First-principles data

compound  case  functional  remark  result
Al,Ta-codoped polar orthorhombic HfO$_{2}$ (Pca2₁) with 3.12% Al and 3.12% Ta on the cation sites  no applied stress, one quasirandom Hf$_{30}$AlTaO$_{64}$ supercell, single-domain homogeneous reversal, Pbcm-mediated, O crossing from one side of the cation planes to the other  HSE06 on r2SCAN+rVV10 geometries  not checked against measurements  polarization reversal barrier 193.9 meV per formula unit
an isolated pair of neutral Ge and Bi atoms  lowest electronic state found, head-on collision, by centre-of-mass energy  scalar-relativistic LDA  not checked against measurements  closest-approach distance at 300 eV 0.937 Å; closest-approach distance at 1000 eV 0.696 Å; closest-approach distance at 3000 eV 0.509 Å
third TS of the aqueous SiH$_{2}$F-GeH$_{3}$ + HF reaction (Si-Ge bond-breaking pathway, cluster model of SiGe)  3 further explicit waters, etchant at 1 mol/L, associative path; at this point: 2 H transfers  B3LYP-D4/C-PCM  -  Si–Ge distance to the leaving group 3.542 Å; imaginary frequency magnitude 413 cm-1
the Σ7 (321)[-111] symmetric tilt grain boundary in rock-salt HfN  -  r²SCAN  not checked against measurements  GBE (grain boundary energy) 2.024 J m⁻²; grain boundary expansion (excess volume per unit area) 0.66 Å
gas-phase reaction Si(OMe)3(OSiH3) → Si(OMe)3 + OSiH3  -  CCSD(T)//PBE0-D3(BJ)  not checked against measurements  bond dissociation energy at 298 K (as an enthalpy) 603.9 kJ/mol
NiAl(110) (clean surface)  surface Ni atom (bonded to 6 Al and 4 Ni, and to Si and I of the adsorbate; 0.1 Å above the adsorbate-free surface's top heavy atom) beside reacted SiI4 (split into Si (on Al and Ni) and 4 × I (on Al and Ni)), surface concentration Γ = 1.08 nm⁻²  r2SCAN+rVV10  other products may be lower  minimum Ni–Al bond length 2.44 Å; longest Ni–Al bond 2.59 Å; minimum Ni–Ni bond length 2.84 Å; Ni-Ni bond length (max) 2.98 Å; Ni–Si(ads) bond length 2.41 Å; Ni–I(ads) bond length 2.69 Å
fluorinated monoclinic HfO$_{2}$($\bar{1}$11) with a surface F density of 18.3 × 10¹⁴ cm⁻²  O atom (bonded to H and C; donating an H bond to F) of intact adsorbed acetic acid, surface concentration Γ = 0.76 nm⁻²  r2SCAN ΔSCF on r2SCAN+rVV10 geometries  its lab check passed, but had no case like this; the surface is metastable, as it has a lower form; a bond of the surface opens  O 1s XPS peak position on a binding-energy scale zeroed at the adsorbate-free surface's vacuum level and calibrated with one measured line 540.66 eV; O 1s binding energy shift relative to the substrate peak 2.83 eV; initial-state contribution to the O 1s core-level shift relative to the substrate peak 1.10 eV; O 1s final-state shift vs. the substrate line 1.73 eV
gas-phase reaction P(OiPr)3 → P(OH)(OiPr)2 + propene  -  ωB97M-V//PBE0-D3(BJ)  not checked against measurements  one-step enthalpic barrier at 298 K 236.9 kJ/mol; ΔG^‡ for one step at 298 K, 1 bar 234 kJ/mol; ΔG^‡ for one step at 500 K, 1 bar 232 kJ/mol; ΔG^‡ for one step at 700 K, 1 bar 230 kJ/mol
NH2 adsorbed on Ru(0001) precovered with 0.6 cymene per nm²  1.59 nm² cell, cymene: p-cymene  RPBE//rev-vdW-DF2  the same calculation in rev-vdW-DF2 missed its lab check on clean surfaces  formation energy w.r.t. NH$_{3}$(g) + H$_{2}$(g) -0.12 eV
Ir(111) with one fcc-bound O atom per four top-layer Ir atoms (2×2 periodicity)  F atom (in a molecule with no bond to the surface; bonded to Cl; F-Cl 1.69 Å) of intact adsorbed ClF3, surface concentration Γ = 0.98 nm⁻²  r2SCAN ΔSCF on r2SCAN+rVV10 geometries  its lab check passed, but had no case like this; partly dissociated, with a bond stretched by over 18%; at best metastable, as a reacted form is lower; a charge-transfer final state, so the main line may lie higher  F 1s binding energy (referenced to the Fermi level, calibrated to one measured line) 683.07 eV
AlMe2(OiPr) adsorbed on bare Ni(111)  molecularly adsorbed at 1.20 per nm²  r2SCAN+rVV10  this method missed its lab check; counts from the monomer, though the vapour can be largely dimers; at best metastable, as a reacted form is lower in r2SCAN+rVV10  E$_{ads}$ (negative for stable adsorption) -1.84 eV
low quartz (SiO$_{2}$)  O vacancy defect (VO), net magnetization 0 μB (q = 0), 1 μB (q = -1)  HISS  the same atoms are lower as another defect; such values missed their lab check  vertical optical ionization energy, electron to the conduction band, initial charge state -1 2.34 eV; vertical emission energy for radiative capture of a hole by the defect in charge state -1 6.64 eV
uncovered (110) face of molybdenum  C atom (in C3H7Si; bonded to 3 H and C) of reacted Si(nPr)Cl3 (split into C3H7Si (on Mo) and 3 × Cl (on Mo)), surface concentration Γ = 0.89 nm⁻²  r2SCAN ΔSCF on r2SCAN+rVV10 geometries  not checked against measurements; other products may be lower; the hole is probably overscreened in this small cell; a charge-transfer final state, so the main line may lie higher  core-level C 1s binding-energy shift (relative to C bonded to 3 H and C in gaseous Si(nPr)Cl3, after adding the adsorbate-free surface's work function) -0.97 eV; final-state (screening) part of the C 1s shift (relative to C bonded to 3 H and C in gaseous Si(nPr)Cl3, after adding the adsorbate-free surface's work function) -1.03 eV
single gas-phase pair of neutral Nb and La atoms  lowest electronic state found, unrestricted calculation  scalar-relativistic r2SCAN  -  excess of α over β electrons at an interatomic distance of 0.35 Å 2; excess of α over β electrons at an interatomic distance of 0.4 Å 2; excess of α over β electrons at an interatomic distance of 0.45 Å 2; excess of α over β electrons at an interatomic distance of 0.5 Å 2; excess of α over β electrons at an interatomic distance of 0.6 Å 2; excess of α over β electrons at an interatomic distance of 0.7 Å 4
I adatom layer on the Si-terminated (112) face of tetragonal-phase WSi$_{2}$  simulation cell of 1.24 nm² in the surface plane  rev-vdW-DF2  the surface itself rearranges  work function for an areal density of 5.6 adsorbates per nm² 5.13 eV; average net Bader charge on each adsorbate at 5.6 nm^-2 -0.40 e; work function for an areal density of 6.4 adsorbates per nm² 5.05 eV; average net Bader charge on each adsorbate at 6.4 nm^-2 -0.38 e; work function for an areal density of 7.2 adsorbates per nm² 4.84 eV; average net Bader charge on each adsorbate at 7.2 nm^-2 -0.37 e
electron-induced loss of a singly charged hydrogen cation from gas-phase GeH(NH$_{2}$) leaving neutral Ge(NH$_{2}$) and 2 free electrons  -  ωB97M-V//ωB97X-D3(BJ)  not checked against measurements  reaction threshold energy from thermochemistry at 0 K 16.37 eV